Computed values

We ran HISS on a nanosheet of monoclinic TeSe2 (space group #5) (5L) and found that its theoretical band gap is 2.0 eV.
When Ra replacing La (Ra_La) (6-fold site) in monoclinic La3AgO6 (space group #10) (on 1 of 12 sublattice sites) is calculated with mBEEF (remark: doubtful: it includes the strain energy of another functional's geometry), the substitution energy is 5.1 eV.
We ran DFT (r2SCAN) on the (110) surface of Ti3S (space group Cmcm) (9.4 Å film) and found that its mean distance to the nearest neighbour is 2.450 Å, its distance between the film's outermost nuclei is 8.360 Å and its shortest distance between two atoms is 2.368 Å.
We ran hybrid DFT (HSE06) on tetragonal NiCu2Al (100) (space group #119) (5.4 Å slab) and found that its work function is 4.4 eV.
We ran DFT (PBEsol) on Li replacing Ta (Li_Ta) in beta-TaNO (space group #14) (on 1 of 8 sublattice sites) and found that its substitution energy is 6.5 eV.
We ran rev-vdW-DF2 on hexagonal lithium arsenide (0001) (space group #194) (7.8 Å slab) and found that its theoretical band gap is 1.1 eV.
We ran hybrid DFT (HSE06) on a neutral Te vacancy (next to 2 Mn and 4 Sn) in MnSn4Te5 (space group I4) (30-atom cell) (remark: not the ground state; doubtful: the moment doesn't fit the electron count, so bands are partly filled on this k-mesh) and found that its theoretical gap between filled and empty levels is 0.000 eV, its net spin moment of the cell is 13.5 μB and its largest spin moment on one atom is 4.646 μB.
We ran DFT (PBEsol) on Mn replacing Ta (Mn_Ta) in hexagonal Ba4Ta2O9 (space group #176) (on 1 of 4 sublattice sites) and found that its net spin moment of the cell is 2 μB and its largest spin moment on one atom is 1.635 μB.